First-principles data

Formula & Case & Theory & Remark & Initial-state ΔBE(O 1s) vs. the O mean in the defect-free film [eV] & Initial-state oxygen 1s core-electron binding energy minus that of the same atom without the defect [eV] \\
\hline
a-InGaZnO$_{4}$ obtained at a quenching rate of 3 K ps⁻¹ & O atom (bonded to 2 Ga and 1 Zn; to 2 Ga and 2 Zn without the defect; 3.65 Å from the defect) at an O vacancy holding two H (charge +2; as one H on metal and a hydroxyl; the missing O was bonded to 3 Ga; nearest metals Ga at 1.6 Å, Ga at 2.1 Å, Ga at 2.7 Å, Ga at 2.9 Å and In at 3.4 Å) & DFT-r2SCAN & not checked against measurements; a learned potential made the glass; includes a lasting rearrangement of the glass; without the cell's charged background, about 0.2 eV higher per unit of positive charge; with the core hole its sign may differ & 0.51 & -0.21 \\